Relaxed structures from a DFT study of the ligand transfer F* + AlCl(CH3)2 → Cl* + AlF(CH3)2, which hands Cl to the added Zr atom (originally bonded to 6 F) on β-ZrF4(100) with one added ZrF4 unit

They can include metastable forms and reference structures, such as a clean host or a free molecule. Learned potentials proposed many of the starting structures, and made any amorphous part.

A slab (AlC2ClF132H6Zr33), relaxed in r2SCAN+rVV10 with the first 54 atoms held:
175
Lattice="12.5928 0 0 3.1541 12.1914 0 0 0 32.5" pbc="T T F"
F 8.293 0.229 6.013
F 3.203 1.425 6
F 3.574 6.325 6.014
F 11.076 7.521 6
F 10.513 4.226 6.604
F 6.764 6.041 6.618
F 5.794 10.322 6.604
F 14.638 12.137 6.617
F 1.495 4.386 6.896
F 9.369 10.482 6.896
F 5.878 0.895 7.079
F 13.751 6.991 7.079
F 4.005 3.724 7.285
F 11.879 9.819 7.285
Zr 4.113 1.719 7.613
Zr 2.83 5.574 7.57
Zr 11.987 7.815 7.613
Zr 10.704 11.67 7.57
F 10.845 2.102 8.087
F 6.126 8.197 8.088
F 8.74 5.354 8.188
F 4.021 11.45 8.188
F 11.486 5.972 8.32
F 6.767 12.068 8.32
F 4.787 5.819 8.4
F 12.66 11.915 8.4
Zr 11.532 0.152 8.48
Zr 10.416 4.125 8.471
Zr 6.812 6.248 8.48
Zr 5.697 10.221 8.471
F 7.436 0.999 9.049
F 2.662 2.151 9
F 2.717 7.094 9.049
F 10.536 8.247 9.001
F 0.376 1.393 9.327
F 5.309 2.244 9.284
F 8.855 3.015 9.265
F 12.305 3.808 9.312
F 6.688 4.335 9.289
F 8.249 7.488 9.327
F 13.182 8.34 9.285
F 4.135 9.111 9.265
F 7.586 9.904 9.312
F 14.561 10.431 9.289
F 2.225 4.56 9.396
F 10.1 10.656 9.396
F 10.72 0.757 10.428
Zr 7.088 2.545 10.386
Zr 1.327 2.974 10.4
F 10.132 5.055 10.414
F 6.001 6.853 10.428
Zr 2.369 8.641 10.386
Zr 9.201 9.069 10.4
F 5.413 11.15 10.414
F 14.065 7.054 11.43
F 9.708 7.298 11.448
F 11.016 9.424 11.418
F 6.19 0.981 11.457
F 1.843 1.196 11.456
F 8.639 1.626 11.485
F 3.098 3.365 11.493
F 5.616 3.497 11.548
F 8.035 4.031 11.467
F 3.926 7.74 11.509
F 3.321 10.14 11.474
F 8.667 10.733 11.539
F 12.289 2.457 11.564
F 13.413 4.635 11.562
F 7.55 8.555 11.556
F 13.518 9.58 11.571
F 12.231 0.099 12.349
Zr 9.382 5.386 12.331
F 7.487 6.172 12.316
Zr 10.61 1.468 12.364
F 10.299 3.483 12.365
Zr 5.891 7.559 12.371
F 5.584 9.597 12.419
Zr 4.672 11.487 12.351
F 5.086 5.702 12.815
F 11.39 5.68 12.773
F 6.678 11.81 12.771
F 13.009 11.782 12.772
F 10.596 11.335 12.958
Zr 12.151 9.928 13.12
F 4.631 1.794 13.2
Zr 4.304 3.807 13.174
F 2.685 5.183 13.223
Zr 13.392 5.995 13.179
F 12.445 7.892 13.172
Zr 8.697 12.089 13.172
F 2.215 7.454 13.838
F 9.365 6.74 13.931
F 10.454 9.034 13.888
F 1.496 0.61 13.993
F 9.29 1.799 13.968
F 2.615 2.798 13.971
F 6.277 3.623 14.032
F 13.052 4.036 14.048
F 8.665 4.337 14.017
F 4.637 7.949 14.044
F 7.131 7.905 14.041
F 8.361 10.199 14.033
F 6.916 1.204 14.074
F 11.8 1.849 14.082
F 3.87 10.404 14.067
F 13.972 9.76 14.161
Zr 0.976 2.311 15.132
Zr 7.853 2.755 15.147
F 4.196 4.432 15.13
F 12.85 6.28 15.116
Zr 8.887 8.395 15.099
Zr 3.054 8.796 15.114
F 11.861 10.892 15.052
F 4.884 0.214 15.154
F 10.701 7.619 15.878
F 9.632 3.153 16.124
F 3.533 6.912 16.068
F 0.2 0.692 16.236
F 2.655 1.428 16.22
F 1.926 3.813 16.231
F 14.053 8.194 16.243
F 7.314 9.177 16.218
F 8.279 0.954 16.263
F 6.103 2.293 16.285
F 9.71 9.964 16.258
F 7.471 4.356 16.431
F 8.308 6.891 16.395
F 15.058 10.421 16.424
F 12.173 3.087 16.494
F 4.641 9.164 16.478
F 12.158 9.405 17.029
Zr 11.189 11.194 16.985
Zr 4.541 1.188 17.055
Zr 3.356 5.11 17.05
F 5.424 5.509 17.141
Zr 12.381 7.249 17.152
F 6.836 11.481 17.234
F 11.47 5.431 17.339
F 6.292 0.009 17.449
F 14.074 5.924 17.354
F 4.061 3.171 17.47
F 13.086 11.766 17.643
Zr 6.085 9.699 17.894
Zr 15.163 11.817 17.898
Zr 10.718 3.481 17.987
Zr 7.321 5.802 17.965
F 6.266 7.631 18.033
F 4.508 11.233 18.021
F 9.173 4.879 18.225
F 10.605 7.8 18.335
F 11.773 1.524 18.465
F 9.337 2.306 18.607
F 7.989 9.669 18.713
F 13.078 7.696 18.847
F 10.679 10.374 18.798
F 4.414 1.083 18.933
F 3.499 5.356 18.907
F 8.415 7.088 19.226
F 6.699 4.802 19.425
F 14.917 10.959 19.547
F 11.581 3.967 19.592
F 5.462 9.516 19.659
Zr 9.586 8.759 19.836
H 6.678 11.854 20.838
F 9.401 10.547 20.927
F 10.93 8.206 21.017
Cl 7.862 8.347 21.716
C 6.712 11.619 21.904
H 5.778 11.109 22.153
Al 8.264 10.544 22.346
H 3.565 0.382 22.438
H 10.135 9.827 23.923
C 9.31 10.542 23.972
H 9.744 11.526 24.173
H 8.704 10.281 24.845

A slab (AlC2ClF132H6Zr33), relaxed in r2SCAN+rVV10 with the first 54 atoms held:
175
Lattice="12.5928 0 0 3.1541 12.1914 0 0 0 32.5" pbc="T T F"
F 8.293 0.229 6.013
F 3.203 1.425 6
F 3.574 6.325 6.014
F 11.076 7.521 6
F 10.513 4.226 6.604
F 6.764 6.041 6.618
F 5.794 10.322 6.604
F 14.638 12.137 6.617
F 1.495 4.386 6.896
F 9.369 10.482 6.896
F 5.878 0.895 7.079
F 13.751 6.991 7.079
F 4.005 3.724 7.285
F 11.879 9.819 7.285
Zr 4.113 1.719 7.613
Zr 2.83 5.574 7.57
Zr 11.987 7.815 7.613
Zr 10.704 11.67 7.57
F 10.845 2.102 8.087
F 6.126 8.197 8.088
F 8.74 5.354 8.188
F 4.021 11.45 8.188
F 11.486 5.972 8.32
F 6.767 12.068 8.32
F 4.787 5.819 8.4
F 12.66 11.915 8.4
Zr 11.532 0.152 8.48
Zr 10.416 4.125 8.471
Zr 6.812 6.248 8.48
Zr 5.697 10.221 8.471
F 7.436 0.999 9.049
F 2.662 2.151 9
F 2.717 7.094 9.049
F 10.536 8.247 9.001
F 0.376 1.393 9.327
F 5.309 2.244 9.284
F 8.855 3.015 9.265
F 12.305 3.808 9.312
F 6.688 4.335 9.289
F 8.249 7.488 9.327
F 13.182 8.34 9.285
F 4.135 9.111 9.265
F 7.586 9.904 9.312
F 14.561 10.431 9.289
F 2.225 4.56 9.396
F 10.1 10.656 9.396
F 10.72 0.757 10.428
Zr 7.088 2.545 10.386
Zr 1.327 2.974 10.4
F 10.132 5.055 10.414
F 6.001 6.853 10.428
Zr 2.369 8.641 10.386
Zr 9.201 9.069 10.4
F 5.413 11.15 10.414
F 14.062 7.055 11.432
F 11.016 9.436 11.419
F 6.191 0.981 11.458
F 1.842 1.195 11.456
F 8.64 1.624 11.484
F 3.1 3.361 11.489
F 8.038 4.027 11.467
F 9.711 7.301 11.453
F 3.923 7.738 11.509
F 3.321 10.138 11.477
F 8.674 10.739 11.535
F 12.29 2.455 11.567
F 5.618 3.496 11.55
F 13.411 4.633 11.56
F 7.551 8.557 11.555
F 13.514 9.581 11.564
Zr 9.383 5.385 12.332
F 7.491 6.17 12.304
F 12.229 0.097 12.351
Zr 10.609 1.467 12.364
F 10.303 3.484 12.366
Zr 5.89 7.558 12.369
F 5.584 9.594 12.416
Zr 4.672 11.486 12.351
F 5.086 5.702 12.812
F 11.391 5.685 12.767
F 6.677 11.812 12.768
F 13.001 11.784 12.771
F 10.594 11.334 12.993
Zr 12.154 9.926 13.123
F 4.626 1.794 13.204
Zr 4.301 3.807 13.171
F 2.683 5.18 13.206
Zr 13.393 5.994 13.178
F 12.452 7.896 13.181
Zr 8.695 12.09 13.172
F 2.219 7.439 13.849
F 9.365 6.729 13.945
F 10.446 9.024 13.868
F 1.496 0.611 13.992
F 9.29 1.8 13.967
F 2.612 2.802 13.972
F 6.268 3.634 14.04
F 8.662 4.332 14.013
F 4.635 7.948 14.047
F 7.132 7.883 14.033
F 8.349 10.192 14.009
F 6.911 1.223 14.061
F 11.8 1.838 14.09
F 13.052 4.033 14.051
F 14.002 9.768 14.129
F 3.885 10.409 14.072
Zr 0.975 2.304 15.134
Zr 7.85 2.756 15.146
F 4.178 4.448 15.123
F 12.832 6.276 15.108
Zr 8.883 8.403 15.086
Zr 3.054 8.802 15.113
F 11.89 10.841 15.077
F 4.898 0.208 15.156
F 10.699 7.655 15.888
F 9.628 3.145 16.128
F 3.524 6.933 16.094
F 8.274 0.939 16.245
F 2.67 1.421 16.207
F 1.923 3.798 16.242
F 14.014 8.216 16.204
F 7.277 9.2 16.151
F 9.697 9.997 16.222
F 0.233 0.68 16.262
F 6.105 2.311 16.287
F 7.491 4.372 16.425
F 8.309 6.935 16.428
F 15.04 10.425 16.425
F 12.165 3.063 16.498
F 4.633 9.186 16.477
Zr 3.352 5.11 17.045
Zr 11.174 11.191 17.002
Zr 4.545 1.197 17.058
F 5.421 5.479 17.123
Zr 12.384 7.236 17.144
F 12.12 9.401 17.114
F 6.851 11.48 17.25
F 11.477 5.406 17.287
F 14.067 5.912 17.329
F 6.29 0.04 17.45
F 4.058 3.178 17.473
F 13.078 11.762 17.655
Zr 6.123 9.688 17.871
Zr 15.161 11.808 17.906
Zr 10.707 3.499 17.983
Zr 7.301 5.81 17.961
F 6.193 7.622 17.974
F 4.498 11.179 18.062
F 9.18 4.939 18.233
F 10.667 7.661 18.378
F 11.732 1.515 18.463
F 8.111 9.535 18.548
F 9.307 2.359 18.623
F 13.159 7.698 18.807
F 10.558 10.409 18.803
F 4.388 1.093 18.931
F 3.496 5.383 18.899
F 8.258 7.142 19.279
F 6.687 4.798 19.415
F 11.609 3.985 19.57
F 14.905 10.965 19.565
F 5.706 9.565 19.701
Zr 9.592 8.701 19.83
F 11.46 9.018 20.714
H 13.167 6.073 21.003
F 8.791 9.797 21.134
H 14.264 7.376 21.433
Cl 9.922 6.856 21.572
C 13.392 6.811 21.776
Al 11.895 7.976 22.143
H 13.696 6.265 22.673
H 10.64 9.625 23.638
C 11.55 9.027 23.732
H 12.373 9.716 23.947
H 11.433 8.393 24.615

A slab (ClF131Zr33), relaxed in r2SCAN+rVV10 with the first 54 atoms held:
165
Lattice="12.5928 0 0 3.1541 12.1914 0 0 0 32.5" pbc="T T F"
F 8.293 0.229 6.013
F 3.203 1.425 6
F 3.574 6.325 6.014
F 11.076 7.521 6
F 10.513 4.226 6.604
F 6.764 6.041 6.618
F 5.794 10.322 6.604
F 14.638 12.137 6.618
F 1.495 4.386 6.896
F 9.369 10.482 6.896
F 5.878 0.895 7.079
F 13.751 6.991 7.079
F 4.005 3.724 7.285
F 11.879 9.819 7.285
Zr 4.113 1.719 7.613
Zr 2.83 5.574 7.57
Zr 11.987 7.815 7.613
Zr 10.704 11.67 7.57
F 10.845 2.102 8.087
F 6.126 8.197 8.088
F 8.74 5.354 8.188
F 4.021 11.45 8.188
F 11.486 5.972 8.32
F 6.767 12.068 8.32
F 4.787 5.819 8.4
F 12.66 11.915 8.4
Zr 11.532 0.152 8.48
Zr 10.416 4.125 8.471
Zr 6.812 6.248 8.48
Zr 5.697 10.221 8.471
F 7.436 0.999 9.049
F 2.662 2.151 9
F 2.717 7.094 9.049
F 10.536 8.247 9.001
F 0.376 1.393 9.327
F 5.309 2.244 9.284
F 8.855 3.015 9.265
F 12.305 3.808 9.312
F 6.688 4.335 9.289
F 8.249 7.488 9.327
F 13.182 8.34 9.285
F 4.135 9.111 9.265
F 7.586 9.904 9.312
F 14.561 10.431 9.289
F 2.225 4.56 9.396
F 10.1 10.656 9.396
F 10.72 0.757 10.428
Zr 7.088 2.545 10.386
Zr 1.327 2.974 10.4
F 10.132 5.055 10.414
F 6.001 6.853 10.428
Zr 2.369 8.641 10.386
Zr 9.201 9.069 10.4
F 5.413 11.15 10.414
F 14.054 7.057 11.429
F 11.028 9.439 11.401
F 6.186 0.981 11.453
F 1.843 1.196 11.456
F 8.639 1.622 11.486
F 3.1 3.364 11.49
F 8.04 4.023 11.467
F 9.712 7.304 11.457
F 3.922 7.736 11.509
F 3.323 10.137 11.476
F 8.677 10.733 11.541
F 12.289 2.455 11.567
F 5.621 3.496 11.557
F 13.41 4.635 11.557
F 7.548 8.557 11.55
F 13.519 9.578 11.572
F 12.231 0.096 12.347
Zr 9.382 5.384 12.331
F 7.491 6.167 12.292
Zr 10.61 1.465 12.367
F 10.303 3.483 12.369
Zr 5.889 7.558 12.368
F 5.585 9.596 12.419
Zr 4.673 11.487 12.351
F 5.088 5.703 12.817
F 11.389 5.685 12.772
F 6.68 11.815 12.768
F 13.006 11.781 12.779
F 10.6 11.348 12.975
Zr 12.145 9.924 13.117
F 4.626 1.796 13.204
Zr 4.301 3.809 13.176
F 2.685 5.184 13.208
Zr 13.393 5.993 13.173
F 12.44 7.895 13.193
Zr 8.699 12.096 13.171
F 2.217 7.452 13.832
F 10.405 9.035 13.814
F 1.499 0.611 13.992
F 9.294 1.8 13.974
F 2.613 2.805 13.97
F 13.051 4.024 14.039
F 8.656 4.326 14.011
F 9.352 6.716 13.952
F 7.142 7.876 14.019
F 4.637 7.951 14.047
F 8.347 10.214 14.028
F 6.917 1.236 14.053
F 11.801 1.833 14.089
F 6.261 3.636 14.057
F 13.981 9.766 14.143
F 3.875 10.407 14.07
Zr 0.978 2.307 15.133
F 4.176 4.444 15.131
F 12.869 6.256 15.109
Zr 8.886 8.405 15.081
Zr 3.045 8.799 15.109
F 11.854 10.837 15.073
F 4.926 0.226 15.166
Zr 7.852 2.758 15.15
F 10.757 7.67 15.791
F 9.622 3.141 16.136
F 3.519 6.917 16.075
F 7.242 9.19 16.1
F 8.27 0.921 16.242
F 2.683 1.433 16.201
F 1.919 3.804 16.243
F 14.022 8.207 16.219
F 0.239 0.685 16.26
F 6.134 2.304 16.322
F 9.703 9.969 16.252
F 7.499 4.395 16.428
F 15.035 10.432 16.416
F 12.163 3.065 16.491
F 8.358 6.965 16.471
F 4.61 9.162 16.487
Zr 11.183 11.184 17.008
Zr 4.551 1.196 17.064
Zr 3.35 5.111 17.052
F 5.428 5.488 17.145
Zr 12.366 7.233 17.128
F 12.147 9.415 17.104
F 6.842 11.488 17.216
F 11.454 5.408 17.261
F 14.069 5.921 17.351
F 6.299 0.004 17.489
F 4.065 3.175 17.471
F 13.074 11.773 17.657
Zr 6.117 9.695 17.845
Zr 15.162 11.808 17.901
Zr 10.714 3.498 17.986
Zr 7.316 5.814 17.978
F 6.241 7.621 17.994
F 4.5 11.192 18.045
F 10.577 7.723 18.224
F 9.185 4.941 18.251
F 8.088 9.535 18.442
F 11.733 1.516 18.46
F 9.31 2.363 18.629
F 13.05 7.671 18.832
F 4.382 1.078 18.933
F 3.499 5.367 18.906
F 10.649 10.365 18.881
F 6.698 4.81 19.432
F 8.298 7.117 19.399
F 14.898 10.941 19.544
F 11.635 3.992 19.554
F 5.708 9.573 19.675
Zr 9.577 8.718 19.771
F 8.699 9.842 21.005
Cl 10.954 7.698 21.349

A slab (AlC2ClF132H6Zr33), relaxed in r2SCAN+rVV10 with the first 54 atoms held:
175
Lattice="12.5928 0 0 3.1541 12.1914 0 0 0 32.5" pbc="T T F"
F 8.293 0.229 6.013
F 3.203 1.425 6
F 3.574 6.325 6.014
F 11.076 7.521 6
F 10.513 4.226 6.604
F 6.764 6.041 6.618
F 5.794 10.322 6.604
F 14.638 12.137 6.618
F 1.495 4.386 6.896
F 9.369 10.482 6.896
F 5.878 0.895 7.079
F 13.751 6.991 7.079
F 4.005 3.724 7.285
F 11.879 9.819 7.285
Zr 4.113 1.719 7.613
Zr 2.83 5.574 7.57
Zr 11.987 7.815 7.613
Zr 10.704 11.67 7.57
F 10.845 2.102 8.087
F 6.126 8.197 8.088
F 8.74 5.354 8.188
F 4.021 11.45 8.188
F 11.486 5.972 8.32
F 6.767 12.068 8.32
F 4.787 5.819 8.4
F 12.66 11.915 8.4
Zr 11.532 0.152 8.48
Zr 10.416 4.125 8.471
Zr 6.812 6.248 8.48
Zr 5.697 10.221 8.471
F 7.436 0.999 9.049
F 2.662 2.151 9
F 2.717 7.094 9.049
F 10.536 8.247 9.001
F 0.376 1.393 9.327
F 5.309 2.244 9.284
F 8.855 3.015 9.265
F 12.305 3.808 9.312
F 6.688 4.335 9.289
F 8.249 7.488 9.327
F 13.182 8.34 9.285
F 4.135 9.111 9.265
F 7.586 9.904 9.312
F 14.561 10.431 9.289
F 2.225 4.56 9.396
F 10.1 10.656 9.396
F 10.72 0.757 10.428
Zr 7.088 2.545 10.386
Zr 1.327 2.974 10.4
F 10.132 5.055 10.414
F 6.001 6.853 10.428
Zr 2.369 8.641 10.386
Zr 9.201 9.069 10.4
F 5.413 11.15 10.414
F 6.181 0.962 11.437
F 11.009 9.466 11.433
F 1.84 1.185 11.454
F 8.636 1.626 11.48
F 3.104 3.34 11.472
F 8.037 4.04 11.458
F 14.066 7.073 11.454
F 9.721 7.312 11.457
F 3.927 7.743 11.516
F 13.503 9.588 11.55
F 3.317 10.138 11.479
F 12.295 2.445 11.569
F 5.622 3.483 11.557
F 13.396 4.631 11.553
F 7.555 8.559 11.556
F 8.693 10.733 11.553
Zr 9.39 5.399 12.325
F 7.499 6.184 12.319
F 12.223 0.085 12.361
Zr 10.612 1.467 12.358
F 10.311 3.489 12.353
Zr 5.894 7.559 12.381
F 5.582 9.584 12.408
Zr 4.669 11.478 12.352
F 5.083 5.701 12.786
F 11.388 5.696 12.762
F 6.677 11.788 12.782
F 12.99 11.784 12.776
F 2.675 5.182 13.126
Zr 12.169 9.916 13.131
F 10.596 11.337 13.106
F 4.588 1.788 13.194
Zr 4.28 3.816 13.155
Zr 13.384 5.989 13.198
F 12.463 7.898 13.201
Zr 8.691 12.093 13.166
F 6.892 1.323 13.929
F 9.3 1.815 13.944
F 2.212 7.39 13.924
F 10.436 9.007 13.852
F 1.508 0.624 13.973
F 2.607 2.823 13.983
F 13.052 4.018 14.038
F 8.647 4.332 13.967
F 9.378 6.723 13.982
F 8.353 10.201 14.041
F 11.801 1.832 14.084
F 6.195 3.681 14.058
F 4.629 7.921 14.065
F 7.147 7.904 14.053
F 14.083 9.754 14.069
F 3.934 10.394 14.089
Zr 0.976 2.3 15.118
Zr 7.824 2.774 15.073
F 4.074 4.532 15.091
F 12.818 6.237 15.114
Zr 8.911 8.423 15.12
Zr 3.053 8.796 15.135
F 12.003 10.684 15.113
F 4.983 0.218 15.177
F 10.754 7.742 15.931
F 8.208 0.919 16.07
F 9.553 3.122 16.13
F 0.284 0.673 16.217
F 2.72 1.4 16.187
F 3.433 7.005 16.191
F 13.849 8.296 16.219
F 7.354 9.211 16.209
F 6.15 2.301 16.309
F 1.865 3.777 16.296
F 7.438 4.442 16.251
F 9.772 10.054 16.256
F 15.169 10.355 16.437
F 12.11 3.044 16.453
F 8.347 6.932 16.468
F 4.728 9.163 16.474
Zr 3.295 5.113 17.04
F 5.347 5.529 17.014
Zr 11.266 11.291 16.978
Zr 4.574 1.191 17.073
F 13.309 11.92 17.101
F 11.448 5.426 17.307
Zr 12.323 7.269 17.253
F 6.923 11.454 17.341
F 4.074 3.191 17.398
F 14.027 5.958 17.374
F 6.328 0.005 17.531
F 12.015 9.503 17.493
Zr 7.225 5.707 17.868
Zr 6.158 9.646 17.921
Zr 15.213 11.828 17.861
Zr 10.696 3.468 17.961
F 6.234 7.566 17.992
F 9.124 4.843 18.141
F 4.532 11.193 18.093
F 10.461 7.668 18.432
F 11.832 1.523 18.478
F 9.362 2.253 18.607
F 8.076 9.346 18.703
F 4.365 1.161 18.943
F 3.504 5.334 18.892
F 11.597 11.717 18.948
F 12.984 7.606 18.984
F 6.587 4.418 19.08
F 14.67 10.874 19.387
F 8.063 6.704 19.492
F 11.545 3.986 19.562
F 5.575 9.479 19.699
Zr 9.332 8.19 20.138
F 10.357 9.957 20.217
H 6.843 1.577 20.639
Al 11.182 11.506 20.726
H 5.672 0.302 20.919
C 6.685 0.63 21.164
H 13.202 10.066 21.341
F 8.077 8.791 21.413
Cl 10.685 6.899 21.533
C 12.72 10.956 21.75
H 13.486 11.731 21.831
H 6.699 0.857 22.233
H 12.408 10.718 22.772

A slab (AlC2ClF132H6Zr33), relaxed in r2SCAN+rVV10 with the first 54 atoms held:
175
Lattice="12.5928 0 0 3.1541 12.1914 0 0 0 32.5" pbc="T T F"
F 8.293 0.229 6.013
F 3.203 1.425 6
F 3.574 6.325 6.014
F 11.076 7.521 6
F 10.513 4.226 6.604
F 6.764 6.041 6.618
F 5.794 10.322 6.604
F 14.638 12.137 6.618
F 1.495 4.386 6.896
F 9.369 10.482 6.896
F 5.878 0.895 7.079
F 13.751 6.991 7.079
F 4.005 3.724 7.285
F 11.879 9.819 7.285
Zr 4.113 1.719 7.613
Zr 2.83 5.574 7.57
Zr 11.987 7.815 7.613
Zr 10.704 11.67 7.57
F 10.845 2.102 8.087
F 6.126 8.197 8.088
F 8.74 5.354 8.188
F 4.021 11.45 8.188
F 11.486 5.972 8.32
F 6.767 12.068 8.32
F 4.787 5.819 8.4
F 12.66 11.915 8.4
Zr 11.532 0.152 8.48
Zr 10.416 4.125 8.471
Zr 6.812 6.248 8.48
Zr 5.697 10.221 8.471
F 7.436 0.999 9.049
F 2.662 2.151 9
F 2.717 7.094 9.049
F 10.536 8.247 9.001
F 0.376 1.393 9.327
F 5.309 2.244 9.284
F 8.855 3.015 9.265
F 12.305 3.808 9.312
F 6.688 4.335 9.289
F 8.249 7.488 9.327
F 13.182 8.34 9.285
F 4.135 9.111 9.265
F 7.586 9.904 9.312
F 14.561 10.431 9.289
F 2.225 4.56 9.396
F 10.1 10.656 9.396
F 10.72 0.757 10.428
Zr 7.088 2.545 10.386
Zr 1.327 2.974 10.4
F 10.132 5.055 10.414
F 6.001 6.853 10.428
Zr 2.369 8.641 10.386
Zr 9.201 9.069 10.4
F 5.413 11.15 10.414
F 6.18 0.962 11.436
F 11.009 9.468 11.434
F 1.839 1.186 11.454
F 8.636 1.626 11.48
F 3.105 3.339 11.47
F 8.037 4.04 11.458
F 14.067 7.073 11.457
F 9.722 7.311 11.457
F 3.926 7.744 11.516
F 13.503 9.588 11.549
F 3.317 10.139 11.479
F 12.295 2.444 11.57
F 5.623 3.483 11.557
F 13.394 4.631 11.555
F 7.557 8.558 11.557
F 8.693 10.733 11.552
Zr 9.39 5.399 12.324
F 7.499 6.183 12.319
F 12.222 0.085 12.363
Zr 10.612 1.467 12.358
F 10.311 3.489 12.352
Zr 5.894 7.558 12.381
F 5.582 9.583 12.406
Zr 4.668 11.478 12.352
F 5.083 5.702 12.784
F 11.388 5.696 12.764
F 6.676 11.789 12.781
F 12.989 11.784 12.776
F 2.675 5.183 13.119
Zr 12.171 9.915 13.132
F 10.595 11.336 13.11
F 4.587 1.789 13.194
Zr 4.279 3.817 13.154
Zr 13.385 5.989 13.2
F 12.465 7.897 13.201
Zr 8.69 12.093 13.164
F 6.892 1.325 13.926
F 9.301 1.815 13.944
F 2.213 7.384 13.934
F 10.437 9.006 13.851
F 1.506 0.624 13.973
F 2.604 2.825 13.982
F 13.051 4.023 14.046
F 8.647 4.331 13.967
F 9.377 6.723 13.981
F 8.351 10.198 14.037
F 11.802 1.834 14.086
F 6.193 3.683 14.06
F 4.629 7.922 14.065
F 7.145 7.903 14.055
F 14.086 9.751 14.065
F 3.938 10.394 14.087
Zr 0.975 2.298 15.122
Zr 7.824 2.774 15.072
F 4.069 4.54 15.085
F 12.814 6.244 15.118
Zr 8.91 8.422 15.117
Zr 3.057 8.799 15.138
F 12.008 10.681 15.114
F 4.979 0.216 15.17
F 10.752 7.74 15.927
F 8.21 0.915 16.068
F 9.554 3.121 16.132
F 0.288 0.672 16.228
F 2.72 1.399 16.181
F 3.441 7.012 16.198
F 13.856 8.303 16.225
F 7.358 9.212 16.212
F 6.151 2.301 16.304
F 1.864 3.776 16.298
F 7.443 4.441 16.252
F 9.771 10.055 16.25
F 15.169 10.369 16.424
F 12.108 3.037 16.462
F 8.344 6.931 16.466
F 4.731 9.174 16.478
Zr 3.297 5.115 17.037
F 5.35 5.529 17.007
Zr 11.261 11.289 16.978
Zr 4.572 1.193 17.067
F 13.298 11.912 17.129
Zr 12.324 7.265 17.245
F 11.452 5.42 17.305
F 6.924 11.454 17.343
F 4.079 3.196 17.385
F 14.032 5.959 17.368
F 6.316 0.007 17.518
F 12.006 9.499 17.493
Zr 7.224 5.708 17.868
Zr 6.172 9.645 17.927
Zr 15.214 11.819 17.87
Zr 10.692 3.468 17.964
F 6.229 7.567 17.984
F 9.127 4.855 18.149
F 4.534 11.183 18.11
F 10.459 7.646 18.42
F 11.82 1.509 18.489
F 9.351 2.26 18.608
F 8.103 9.337 18.706
F 4.338 1.177 18.932
F 3.51 5.334 18.889
F 12.974 7.592 18.982
F 11.537 11.714 18.956
F 6.586 4.402 19.064
F 14.666 10.826 19.37
F 8.029 6.716 19.503
F 11.553 3.97 19.562
F 5.614 9.478 19.714
Zr 9.359 8.158 20.138
F 10.586 9.796 20.254
Al 11.135 11.467 20.731
H 8.644 12.079 20.711
H 6.47 1.338 20.821
C 6.4 0.298 21.153
F 8.197 8.915 21.419
Cl 10.571 6.713 21.51
H 13.33 10.411 21.521
H 13.416 12.163 21.651
C 12.752 11.302 21.77
H 6.244 0.325 22.235
H 12.503 11.247 22.834
